Calculated properties

1. BiRh4P3S4 in R3, rhombohedral, P1 configuration, 50% heteroatomic pairs: MS0 (remark: doubtful: it includes the strain energy of another functional's geometry) energy relative to the ordered R3 structure 0.046 meV atom⁻¹
2. ordered CdSi0.5Ge0.5O3 in R-3, rhombohedral, R-3 configuration, 0% heteroatomic pairs: MACE-MPA-0+D3(BJ) (machine-learned potential) energy relative to the ordered R3 structure 9.594 meV atom⁻¹
3. As3SeS2Cl3 in P1, triclinic, P1 configuration, 53% heteroatomic pairs: PET-OMat-S (machine-learned potential) (remark: doubtful: it includes the strain energy of another functional's geometry) energy relative to the ordered R3 structure -7.581 meV atom⁻¹
4. In3ScS6 in R-3, rhombohedral: revTPSS (remark: doubtful: it includes the strain energy of another functional's geometry) energy relative to the ordered R3 structure -8.727 meV atom⁻¹
5. SnTiZrS6 in R-3, rhombohedral, R-3 configuration, 0% heteroatomic pairs: rev-vdW-DF2 energy relative to the ordered R3 structure -7.577 meV atom⁻¹
6. Ge2AlTaO6 in R-3, rhombohedral, R-3 configuration, 0% heteroatomic pairs: MACE-MPA-0 (machine-learned potential) (remark: doubtful: it includes the strain energy of another functional's geometry) energy relative to the ordered R3 structure 159.1 meV atom⁻¹
7. PdNiCa2O6 in R-3, rhombohedral, R-3 configuration, 0% heteroatomic pairs: DFT-HSE06 energy relative to the ordered R3 structure 6.167 meV atom⁻¹